{"formula": "tetragonal Cu2 F1 N1", "sg": "P4̄m2, no. 115", "case": "(001)-plane biaxial strain: +3%", "xc": "DFT (PBE)", "lattice constant a [Å]": 3.029, "lattice constant c [Å]": 5.488, "density [g/cm³]": 5.281, "mean distance to the nearest neighbour [Å]": 1.974, "shortest distance from N to its first shell of neighbours [Å]": 1.898, "longest distance from N to its first shell of neighbours [Å]": 1.898}
{"formula": "trigonal C1 Mo1 V1", "sg": "P3m1, no. 156", "xc": "DFT (PBE)", "lattice constant a [Å]": 2.982, "lattice constant c [Å]": 4.576, "density [g/cm³]": 7.485, "mean distance to the nearest neighbour [Å]": 2.056, "shortest distance from V to its first shell of neighbours [Å]": 2.028, "longest distance from V to its first shell of neighbours [Å]": 2.028}